Computed values

r2SCAN+rVV10 predicts that WMoO6 (tungsten molybdenum oxide) in Pm, No. 6 has a calculated band gap of 1.80 eV.